[DFT-r2SCAN] SrAgGe2 (space group P21/m): 4d-projected electron count per Ag site in the occupied bands = 9.8, DOS-weighted average of E − E_F over occupied Ag 4d states = -5.31 eV, 4s-projected electron count per Ge site in the occupied bands = 1.5, DOS-weighted average of E − E_F over occupied Ge 4s states = -8.71 eV, 4p-projected electron count per Ge site in the occupied bands = 3.3, DOS-weighted average of E − E_F over occupied Ge 4p states = -2.94 eV
[DFT-r2SCAN] SrCa₂Sn (space group Cmcm, orthorhombic): 5s-projected electron count per Sn site in the occupied bands = 1.8, DOS-weighted average of E − E_F over occupied Sn 5s states = -7.09 eV, 5p-projected electron count per Sn site in the occupied bands = 4.5, DOS-weighted average of E − E_F over occupied Sn 5p states = -1.62 eV
[DFT-r2SCAN] ScHfIn₂ (space group P4/mmm, tetragonal): 3d-projected electron count per Sc site in the occupied bands = 1.9, DOS-weighted average of E − E_F over occupied Sc 3d states = -1.41 eV, 5d-projected electron count per Hf site in the occupied bands = 3.1, DOS-weighted average of E − E_F over occupied Hf 5d states = -1.79 eV, 5s-projected electron count per In site in the occupied bands = 1.1, DOS-weighted average of E − E_F over occupied In 5s states = -6.14 eV
[DFT-r2SCAN] NaAcMo₂O₈ (space group I4̄, tetragonal): 2p-projected electron count per O site in the occupied bands = 4.8, O 2p-band center vs. VBM (occupied states) = -1.80 eV
[r2SCAN+rVV10] BaCdGeS₄ (space group Fdd2, orthorhombic): 5p-projected electron count per Ba site in the occupied bands = 6.0, Ba 5p-band center vs. VBM (occupied states) = -11.43 eV, 4d-projected electron count per Cd site in the occupied bands = 10, Cd 4d-band center vs. VBM (occupied states) = -7.30 eV, 4s-projected electron count per Ge site in the occupied bands = 1.2, Ge 4s-band center vs. VBM (occupied states) = -9.52 eV
[r2SCAN+rVV10] Ba₂Hg (space group I4/mmm, tetragonal): 5p-projected electron count per Ba site in the occupied bands = 6.0, DOS-weighted average of E − E_F over occupied Ba 5p states = -14.44 eV, 5d-projected electron count per Hg site in the occupied bands = 10, DOS-weighted average of E − E_F over occupied Hg 5d states = -7.48 eV
[DFT-r2SCAN] La4Ga2O (space group I4/mmm): 4p-projected electron count per Ga site in the occupied bands = 2.3, DOS-weighted average of E − E_F over occupied Ga 4p states = -1.09 eV, 2p-projected electron count per O site in the occupied bands = 4.7, DOS-weighted average of E − E_F over occupied O 2p states = -5.32 eV
[DFT-r2SCAN] Mg₂Au₈Zn (space group Immm, orthorhombic): 5d-projected electron count per Au site in the occupied bands = 9.8, DOS-weighted average of E − E_F over occupied Au 5d states = -4.58 eV, 3d-projected electron count per Zn site in the occupied bands = 10, DOS-weighted average of E − E_F over occupied Zn 3d states = -7.68 eV
[DFT-r2SCAN] ZrTaCr (space group Imma): 4d-projected electron count per Zr site in the occupied bands = 3.0, DOS-weighted average of E − E_F over occupied Zr 4d states = -1.36 eV, 5d-projected electron count per Ta site in the occupied bands = 4.1, DOS-weighted average of E − E_F over occupied Ta 5d states = -1.68 eV, 3d-projected electron count per Cr site in the occupied bands = 5.0, DOS-weighted average of E − E_F over occupied Cr 3d states = -1.84 eV
[DFT-r2SCAN] Sr₄Ca₃Ir₂ (space group C2/m, monoclinic): 5d-projected electron count per Ir site in the occupied bands = 8.9, DOS-weighted average of E − E_F over occupied Ir 5d states = -1.70 eV
[DFT-r2SCAN] U₃VSb₅ (space group P6₃/mcm, hexagonal): 6d-projected electron count per U site in the occupied bands = 2.6, 5f-projected electron count per U site in the occupied bands = 3.1, DOS-weighted average of E − E_F over occupied U 5f states = -0.74 eV, 3d-projected electron count per V site in the occupied bands = 3.9, DOS-weighted average of E − E_F over occupied V 3d states = -1.54 eV, 5s-projected electron count per Sb site in the occupied bands = 1.5
[r2SCAN+rVV10] Zn2P2Se6 (space group R-3): 3d-projected electron count per Zn site in the occupied bands = 10, Zn 3d-band center vs. VBM (occupied states) = -6.59 eV, 3p-projected electron count per P site in the occupied bands = 3.0, 4p-projected electron count per Se site in the occupied bands = 4.6, Se 4p-band center vs. VBM (occupied states) = -2.68 eV
[r2SCAN+U] BaCoTe2O8 (space group C2/m): 5p-projected electron count per Ba site in the occupied bands = 5.9, Ba 5p-band center vs. VBM (occupied states) = -11.08 eV, 3d-projected electron count per Co site in the occupied bands = 7.1, Co 3d-band center vs. VBM (occupied states) = -2.18 eV, 5s-projected electron count per Te site in the occupied bands = 0.7, Te 5s-band center vs. VBM (occupied states) = -9.27 eV
[DFT-r2SCAN] Mo₅Cr (space group Cmmm, orthorhombic): 4d-projected electron count per Mo site in the occupied bands = 5.2, DOS-weighted average of E − E_F over occupied Mo 4d states = -2.96 eV, 3d-projected electron count per Cr site in the occupied bands = 5.0, DOS-weighted average of E − E_F over occupied Cr 3d states = -2.22 eV
[DFT-r2SCAN] CuAu5Zn6 (space group Immm): 3d-projected electron count per Cu site in the occupied bands = 9.8, DOS-weighted average of E − E_F over occupied Cu 3d states = -3.15 eV, 5d-projected electron count per Au site in the occupied bands = 9.8, DOS-weighted average of E − E_F over occupied Au 5d states = -5.23 eV, 3d-projected electron count per Zn site in the occupied bands = 10, DOS-weighted average of E − E_F over occupied Zn 3d states = -7.91 eV
[DFT-r2SCAN] RhSnRuO₆ (space group P4₂nm, tetragonal): 4d-projected electron count per Rh site in the occupied bands = 7.0, DOS-weighted average of E − E_F over occupied Rh 4d states = -3.19 eV, 5s-projected electron count per Sn site in the occupied bands = 0.6, DOS-weighted average of E − E_F over occupied Sn 5s states = -7.52 eV, 5p-projected electron count per Sn site in the occupied bands = 0.8, DOS-weighted average of E − E_F over occupied Sn 5p states = -5.61 eV
[DFT-r2SCAN] Ni₄GeSb (space group Cmcm, orthorhombic): 5s-projected electron count per Sb site in the occupied bands = 1.6, DOS-weighted average of E − E_F over occupied Sb 5s states = -10.80 eV, 5p-projected electron count per Sb site in the occupied bands = 3.5, DOS-weighted average of E − E_F over occupied Sb 5p states = -5.15 eV
[DFT-r2SCAN] Ca₂Rh₄PdSb₃ (space group P4̄m2, tetragonal): 4d-projected electron count per Rh site in the occupied bands = 8.6, DOS-weighted average of E − E_F over occupied Rh 4d states = -2.56 eV, 4d-projected electron count per Pd site in the occupied bands = 9.4, DOS-weighted average of E − E_F over occupied Pd 4d states = -2.85 eV, 5s-projected electron count per Sb site in the occupied bands = 1.6, DOS-weighted average of E − E_F over occupied Sb 5s states = -10.33 eV
[r2SCAN+rVV10] La₆RuIr₂Br₃ (space group C2/m, monoclinic): 5d-projected electron count per La site in the occupied bands = 2.0, DOS-weighted average of E − E_F over occupied La 5d states = -2.29 eV, 4f-projected electron count per La site in the occupied bands = 0.2, DOS-weighted average of E − E_F over occupied La 4f states = -2.17 eV, 4d-projected electron count per Ru site in the occupied bands = 7.5, DOS-weighted average of E − E_F over occupied Ru 4d states = -1.78 eV
[DFT-r2SCAN] SrCuAl2 (space group R3m): 3d-projected electron count per Cu site in the occupied bands = 9.7, DOS-weighted average of E − E_F over occupied Cu 3d states = -3.64 eV, 3p-projected electron count per Al site in the occupied bands = 2.7, DOS-weighted average of E − E_F over occupied Al 3p states = -2.62 eV
[DFT-r2SCAN] Fr₂KPdF₆ (space group I4/mmm, tetragonal): 3p-projected electron count per K site in the occupied bands = 6.0, K 3p-band center vs. VBM (occupied states) = -11.97 eV, 4d-projected electron count per Pd site in the occupied bands = 7.9, Pd 4d-band center vs. VBM (occupied states) = -3.08 eV, 2p-projected electron count per F site in the occupied bands = 5.7, F 2p-band center vs. VBM (occupied states) = -3.52 eV
[DFT-r2SCAN] perovskite Sc₃AlN: 3d-projected electron count per Sc site in the occupied bands = 1.8, DOS-weighted average of E − E_F over occupied Sc 3d states = -2.31 eV, 3p-projected electron count per Al site in the occupied bands = 2.8, DOS-weighted average of E − E_F over occupied Al 3p states = -1.96 eV, 2p-projected electron count per N site in the occupied bands = 4.2, DOS-weighted average of E − E_F over occupied N 2p states = -4.51 eV
[DFT-r2SCAN] Pd₂CuIn (space group I4/mmm, tetragonal): 5p-projected electron count per In site in the occupied bands = 2.2, DOS-weighted average of E − E_F over occupied In 5p states = -3.78 eV
[DFT-r2SCAN] Ba₂CeAg₅S₆ (space group C2/m, monoclinic): 4d-projected electron count per Ag site in the occupied bands = 9.8, Ag 4d-band center vs. VBM (occupied states) = -4.47 eV, 5p-projected electron count per Ba site in the occupied bands = 6.0, Ba 5p-band center vs. VBM (occupied states) = -13.64 eV, 5d-projected electron count per Ce site in the occupied bands = 1.8, 4f-projected electron count per Ce site in the occupied bands = 1.3